Within MACE-MPA-0 (machine-learned potential), a neutral cadmium-on-gallium antisite in CdZnGa4O8 (F-43m) (28-atom cell, from the pure elements) is found to have a defect formation energy of 3.55 eV.
A neutral S vacancy (site 1 of 4) in Cd3S2Se (P3m1) (36-atom cell, from the pure elements) was studied in DFT-PBEsol, where its defect formation energy equals 2.73 eV.
Within PET-MAD-S 1.6 (machine-learned potential), a neutral vacancy on the silicon sublattice (site 2 of 2) in SnSi3Ge4 (Pmm2) (32-atom cell, from the pure elements) is found to have a defect formation energy of 2.59 eV.
A neutral carbon self-interstitial in SnSi5C6 (P3m1) (36-atom cell, from the pure elements) was studied in DFT-PBEsol (remark: doubtful: it includes the strain energy of another functional's geometry), where its defect formation energy equals 5.18 eV.
Within PET-OMat-S+D3(BJ) (machine-learned potential), a neutral Si-on-Ge antisite in GeSi2N4 (P21/m) (28-atom cell, from the pure elements) is found to have a defect formation energy of -2.47 eV.
A neutral O vacancy (next to 3 Si) in TiSiO4 (C2/m) (36-atom cell, from the pure elements) was studied in DFT-PBEsol, where its defect formation energy equals 3.83 eV.
A neutral lanthanum-on-yttrium antisite in LaYO3 (R32) (40-atom cell, from the pure elements) was studied in SevenNet-l3i5 (machine-learned potential), where its defect formation energy equals 0.24 eV.
Within DFT-PBEsol, a neutral sulfur-on-lead antisite in B1 PbS (32-atom cell, Pb-rich) is found to have a defect formation energy of 4.00 eV.